When Fe5Zn3 in Cmmm is calculated with r2SCAN, the 450 nm reflectance is 53 %, the 550 nm reflectance is 61 %, the 633 nm reflectance is 64 % and the 650 nm reflectance is 64 %.
When In₄IrY in Cmcm is calculated with r2SCAN, the 450 nm reflectance is 58 %, the 550 nm reflectance is 58 %, the 633 nm reflectance is 58 % and the 650 nm reflectance is 58 %.
When InLaPdRh in P6̄m2 is calculated with r2SCAN, the 450 nm reflectance is 52 %, the 550 nm reflectance is 49 %, the 633 nm reflectance is 50 % and the 650 nm reflectance is 51 %.
When As₂Ca₆NO in P4/mmm is calculated with r2SCAN, the 450 nm reflectance is 25 %, the 550 nm reflectance is 18 %, the 633 nm reflectance is 11 % and the 650 nm reflectance is 9 %.
When La2Ni3As4 in P-4m2 is calculated with r2SCAN, the 450 nm reflectance is 39 %, the 550 nm reflectance is 44 %, the 633 nm reflectance is 50 % and the 650 nm reflectance is 51 %.
When Cd₂GaPd in P6₃/mmc is calculated with r2SCAN, the 450 nm reflectance is 64 %, the 550 nm reflectance is 66 %, the 633 nm reflectance is 64 % and the 650 nm reflectance is 64 %.
We ran r2SCAN on Ag₄Au₈Ba in I4/mmm and found that its 450 nm reflectance is 51 %, its 550 nm reflectance is 67 %, its 633 nm reflectance is 73 % and its 650 nm reflectance is 73 %.
When ErV6Sn6 in P6/mmm is calculated with r2SCAN, the 450 nm reflectance is 42 %, the 550 nm reflectance is 45 %, the 633 nm reflectance is 47 % and the 650 nm reflectance is 48 %.
When W2RuIr in Pmma is calculated with r2SCAN, the 450 nm reflectance is 61 %, the 550 nm reflectance is 57 %, the 633 nm reflectance is 58 % and the 650 nm reflectance is 59 %.
We ran r2SCAN on AlCa₂Cu₃Zn₄ in P4̄m2 and found that its 450 nm reflectance is 70 %, its 550 nm reflectance is 81 %, its 633 nm reflectance is 81 % and its 650 nm reflectance is 80 %.
We ran r2SCAN on HfNi2Pt in Cmcm and found that its 450 nm reflectance is 58 %, its 550 nm reflectance is 59 %, its 633 nm reflectance is 59 % and its 650 nm reflectance is 59 %.
We ran r2SCAN on YPd4Zn8 in I4/mmm and found that its 450 nm reflectance is 52 %, its 550 nm reflectance is 63 %, its 633 nm reflectance is 70 % and its 650 nm reflectance is 71 %.
We ran r2SCAN on La2Ir4AsP3 in P-4m2 and found that its 450 nm reflectance is 41 %, its 550 nm reflectance is 46 %, its 633 nm reflectance is 46 % and its 650 nm reflectance is 45 %.
We ran r2SCAN on AuNi₄S₈ in F4̄3m and found that its 450 nm reflectance is 42 %, its 550 nm reflectance is 48 %, its 633 nm reflectance is 51 % and its 650 nm reflectance is 51 %.
When InLi₂Sr₃ in P3̄m1 is calculated with r2SCAN, the 450 nm reflectance is 55 %, the 550 nm reflectance is 49 %, the 633 nm reflectance is 43 % and the 650 nm reflectance is 44 %.
We ran r2SCAN on SrCuAu4In2 in R-3m and found that its 450 nm reflectance is 61 %, its 550 nm reflectance is 65 %, its 633 nm reflectance is 73 % and its 650 nm reflectance is 73 %.